DFT results

With HSE, we obtain for orthorhombic CSe₂ (Cmce) a computed E_g (direct) of 2.814 eV.

With HSE06+D3(BJ), we obtain for CdI2-type SiS2 (P-3m1) a computed E_g (direct) of 2.887 eV and a 50th-percentile optical transition energy of 7.481 eV.

Calculations on ZrAs2O6F2 (P-3m1) with r2SCAN+D3(BJ) yield a computed E_g (direct) of 4.434 eV.

With HSEsol, we obtain for monoclinic Sc₅In₂N₇ (C2/m) (C2/m ordering, 33% unlike pairs) a computed E_g (direct) of 1.905 eV.

With optPBE-vdW, we obtain for monoclinic MoPt₂Se₅Te (Cm) (+0.75% uniaxial strain parallel to [010]) (remark: doubtful: the gap is so narrow that the bands may be crossed or inverted) a computed E_g (direct) of 0.136 eV.

Calculations on orthorhombic TiBr₂I₂ (Cmmm) with HSE06+D3 yield a computed E_g (direct) of 1.284 eV and a hole effective mass m_h* harmonically averaged over directions of 1.505 m0.

With HSE, we obtain for BeHgPbSe4 (I-4) a computed E_g (direct) of 0.865 eV and a hole effective mass m_h* harmonically averaged over directions of 0.221 m0.

Calculations on trigonal Lu₃Cu₃SeS₅ (P31m) (shear strain of +4.5% between the [11̄00] and [112̄0] directions) with DSH yield a computed E_g (direct) of 3.358 eV.

With HSE, we obtain for cubic K₃AsS₄ (I4̄3m) a computed E_g (direct) of 3.332 eV and a hole effective mass m_h* harmonically averaged over directions of 1.511 m0.

Calculations on monoclinic SiGe₅O₁₂ (Cm) with GW (G0W0 from HSE06) yield a computed E_g (direct) of 7.287 eV.

Calculations on rhombohedral BiRhF₆ (R3̄) with HSE yield a computed E_g (direct) of 4.045 eV.

Calculations on tetragonal KNbO₃ (shear strain of +1.8% between the [110] and [001] directions) with TPSS yield a computed E_g (direct) of 3.095 eV.

With WC, we obtain for monoclinic ordered Hf₀.₅Zr₀.₅Mo₂O₈ (Pm) (ε_biax = +1.6% in the (001) plane) a computed E_g (direct) of 3.279 eV.

With HSE06+D3, we obtain for triclinic C₆H₁₆O₁₄ (P1̄) (at a pressure of 0.5 GPa) a computed E_g (direct) of 7.205 eV.

With GW (G0W0 from r2SCAN), we obtain for hexagonal SnClI₃ (P6₃mc) a computed E_g (direct) of 4.110 eV.

With r²SCAN, we obtain for monoclinic SnBr₂I₂ (C2/c) (at a pressure of 1.5 GPa) a computed E_g (direct) of 2.263 eV.